Calculated properties

When tetragonal Si$_2$W in I4/mmm is calculated with r2SCAN, the E$_f$ is -0.31 eV atom⁻¹. Experimentally, it has a formation enthalpy of -22.4 kcal/mol (298 K). We ran r2SCAN+rVV10 on orthorhombic SrBr$_2$·H$_2$O in Pnma and found that its E$_f$ is -1.79 eV atom⁻¹. In experiments on it, the formation enthalpy is -246.2 kcal/mol for SrBr2(H2O)1, or -1.779 eV/atom (single crystal, 298 K). We ran r2SCAN on Pr2IrSi3 in P6/mmm and found that its E$_f$ is -0.96 eV atom⁻¹. We ran r2SCAN on orthorhombic Ge$_5$Rh$_3$Y$_2$ in Ibam and found that its E$_f$ is -0.84 eV atom⁻¹.